Calculated properties

Formula  Symmetry  System  Theory  Bulk modulus [GPa]
triclinic CuHgGe2P3As  #1  -  PET-OMat-S (machine-learned potential)  69
cubic BaMoS3  #221  -  HSE06  97
tetragonal In3P2Sb  #139  -  HSE06  72
tetragonal AuPd4  #139  -  PBEsol  198
trigonal Zr3TiC2Pb2  #156  -  PET-MAD-S 1.6 (machine-learned potential)  98
Hf2PdSi2  C2/m  -  PET-OMat-S (machine-learned potential)  160
Cd5SSeTe3  Cm  -  Stillinger-Weber (force field)  48
Ni3Fe  P63/mmc  -  PET-OMat-S (machine-learned potential)  177
ScHf3Co8  R3m  -  MACE-MPA-0 (machine-learned potential)  171
Pb3GeO  Pm-3m  -  MACE-MPA-0 (machine-learned potential)  70
orthorhombic Sr4Ni3As  #25  -  PBEsol  38
cubic titanium monoantimonide  #198  on the lattice of ZrSb  r2SCAN  51